Q: What does RPBE//r2SCAN+rVV10 give for the reaction RuCp2 → C10H9Ru* + H* (by C-H scission; RuCp2 = bis(cyclopentadienyl)ruthenium) on bare Ir(111) (1.02 nm² cell) (remark: r2SCAN+rVV10 missed its lab check on barriers; a higher saddle may lie on the way; crowded by its periodic images; the adsorbed molecule has a nearly broken bond)?
A: The activation barrier relative to the adsorbed state is 1.50 eV.

Q: What does r2SCAN+rVV10 give for the reaction Ru(chd)(CO)3 → Ru(CO)3* + chd* (Ru(chd)(CO)3 = tricarbonyl(1,3-cyclohexadiene)ruthenium) at a full inhibitor layer of pyridine (bound by pyridine → C5H4N* + ½ H2; 4.7 per nm²), less one molecule per cell, on bare Cu(111) (1.48 nm² cell) (remark: not checked against measurements; the inhibitors move aside, over an unknown barrier)?
A: The energy of the adsorbed products relative to the separated reactants is -0.57 eV.

Task: estimate the transition-state theory on rev-vdW-DF2//r2SCAN+rVV10 result for the reaction O-[C3H9Si]* + Hf(NMe2)4 → O-Hf(NMe2)3* + [C3H9Si]NMe2 (Hf(NMe2)4 = tetrakis(dimethylamido)hafnium) at a full inhibitor layer of (dimethylamino)trimethylsilane (bound by SiMe3(NMe2) + H* → SiC3H9* + C2H7N; 2.5 per nm²), less one molecule per cell, on amorphous Si₂N₂O (1.7 NH₂/nm², 3.4 OH/nm², 3.4 NH/nm²) (1.18 nm² cell, gas at 10 Pa) (remark: not checked against measurements; from a constrained structure, not a true saddle; its edge-sharing tetrahedra may be unusually reactive; one patch of a glass that a learned potential made; the slab has a lower form; with estimated vibrations).
Answer: log10 k_fwd (k_fwd in s⁻¹, adsorbed reactant) at 250 °C -17.0

Q: What does transition-state theory on ωB97M-V//r2SCAN+rVV10 give for the reaction O-H* + Hf(NEtMe)4 → O-Hf(NEtMe)3* + HNEtMe (Hf(NEtMe)4 = tetrakis(ethylmethylamido)hafnium) on a-HfO₂ slab with 6.7 surface OH per nm² (1.19 nm² cell, gas at 10 Pa) (remark: r2SCAN+rVV10 missed its lab check on sticking probabilities; an upper limit; one patch of a glass that a learned potential made)?
A: The log10 of the reaction probability per impingement at T = 250 °C is 0.0.

Q: What does transition-state theory on r2SCAN+rVV10 give for dicobalt hexacarbonyl tert-butylacetylene adsorbed on a full inhibitor layer of aniline (bound by aniline → C6H6N* + ½ H2; 4.5 per nm²) on pristine (100) surface of TiN (1.78 nm² cell) (remark: not checked against measurements; with estimated vibrations)?
A: The log10[k_des,mol (s⁻¹)] at 150 °C is 12.8.

Task: estimate the transition-state theory on rev-vdW-DF2//r2SCAN+rVV10 result for the reaction C4H9S* + H2 → BuSH + H* at a full inhibitor layer of butanethiol (bound by BuSH → C4H9S* + ½ H2; 6.1 per nm²) on bare (110) face of tungsten (1.48 nm² cell, gas at 10 Pa) (remark: r2SCAN+rVV10 missed its lab check on layers' densities and losses).
Answer: E_a for desorption of the gaseous product (Arrhenius, 250 °C) 1.30 eV and log10(k_des/s⁻¹) of the gaseous product at 250 °C 5.9

Task: estimate the optB88-vdW//r2SCAN+rVV10 result for the reaction Hf(NMe2)4 → Hf(NMe2)3* + NMe2* (Hf(NMe2)4 = tetrakis(dimethylamido)hafnium) at a full inhibitor layer of butylsilane (bound by SiH3(nBu) → SiC4H10* + H2; 6.3 per nm²) on bare (0001) face of ruthenium (1.57 nm² cell) (remark: not checked against measurements; a surface atom is drawn up, over an unknown barrier; from a constrained structure, not a true saddle; its electronic state is in doubt; the inhibitors move aside, over an unknown barrier; the reference layer relaxed to a lower form).
Answer: apparent barrier (transition state vs. separated reactants) 6.23 eV, activation barrier relative to the adsorbed state 7.10 eV and transition-state destabilization by the inhibitor (positive if raised), inhibited minus uninhibited surface at their respective best sites 8.79 eV

Q: What does transition-state theory on optB88-vdW//r2SCAN+rVV10 give for tricarbonyl(trimethylenemethane)ruthenium adsorbed on a full inhibitor layer of 1,2-ethanedithiol (bound by ethanedithiol + NH2* → C2H5S2* + NH3; 3.4 per nm²) on amorphous Si3N4 with 4.3 NH2 and 4.3 NH per nm² (1.16 nm² cell, gas at 10 Pa) (remark: not checked against measurements; one patch of a glass that a learned potential made; the reference layer relaxed to a lower form; the slab has a lower form; with estimated vibrations)?
A: The log10 of the fractional coverage of physisorbed or chemisorbed intact molecules in equilibrium with the gas at 250 °C, not counting reactions is -8.0.

Task: estimate the optB88-vdW//r2SCAN+rVV10 result for the reaction C6H11O* + H2O → C6H12O + OH* at a full inhibitor layer of 3-hexyne (bound by hexyne + H* → C6H11*; 2.7 per nm²) on amorphous WO₃ with an OH density of 4.1 nm⁻², as a model of native W oxide (1.46 nm² cell) (remark: r2SCAN+rVV10 missed its lab check on layers' densities and losses; one patch of a glass that a learned potential made).
Answer: activation barrier relative to the adsorbed state 1.56 eV, apparent barrier (transition state vs. separated reactants) 1.10 eV, energy of the adsorbed products relative to the separated reactants 0.04 eV, energy of the separated products relative to the separated reactants 0.69 eV and energy cost of desorbing the volatile by-product 0.65 eV

Q: What does transition-state theory on HSE06-D3(BJ)//r2SCAN+rVV10 give for the reaction [C4H9O3P]* + Ru(tmm)(CO)3 → [C4H9O3P]Ru(tmm)(CO)2* + CO (Ru(tmm)(CO)3 = tricarbonyl(trimethylenemethane)ruthenium) at a full inhibitor layer of butylphosphonic acid (bound by BuPO3H2 → PC4H10O3* + H*; 2.8 per nm²), less one molecule per cell, on wurtzite CoO(0001) with 5.7 bridging OH per nm² (a model of cobalt's native oxide) (1.40 nm² cell, gas at 10 Pa) (remark: not checked against measurements; an unconfirmed saddle; with estimated vibrations)?
A: The log10 of the net rate per site in s⁻¹ at 150 °C, ignoring competing reactions is -13.6, the log10 of the net rate per site in s⁻¹ at 250 °C, ignoring competing reactions is -11.1 and the log10 of the net rate per site in s⁻¹ at 350 °C, ignoring competing reactions is -9.3.

Task: estimate the HSE06-D3(BJ)//r2SCAN+rVV10 result for the reaction HfCl4 → HfCl3* + Cl* at a full inhibitor layer of butanethiol (bound by BuSH + OH* → C4H9S* + H2O; 5.2 per nm²) on a-InGaZnO₄ slab with 6.9 surface OH per nm² (1.16 nm² cell) (remark: not checked against measurements; a surface atom is drawn up, over an unknown barrier; one patch of a glass that a learned potential made; the slab has a lower form; the top may be a constrained point on the way into the layer).
Answer: apparent barrier (transition state vs. separated reactants) 0.25 eV and transition-state destabilization by the inhibitor (positive if raised), inhibited minus uninhibited surface at their respective best sites 2.11 eV

Q: What does transition-state theory on ωB97M-V//r2SCAN+rVV10 give for the reaction O-[C3H9Si]* + HfCl4 → O-HfCl3* + [C3H9Si]Cl at a full inhibitor layer of (dimethylamino)trimethylsilane (bound by SiMe3(NMe2) + H* → SiC3H9* + C2H7N; 2.5 per nm²), less one molecule per cell, on (101)-oriented α-cristobalite SiO₂ with single ≡Si–OH groups at a surface concentration of 4.9 nm⁻² (1.63 nm² cell, gas at 10 Pa) (remark: not checked against measurements; with estimated vibrations)?
A: The log10 of the net rate per site in s⁻¹ at 150 °C, ignoring competing reactions is -11.3, the log10 of the net rate per site in s⁻¹ at 250 °C, ignoring competing reactions is -8.7 and the log10 of the net rate per site in s⁻¹ at 350 °C, ignoring competing reactions is -7.5.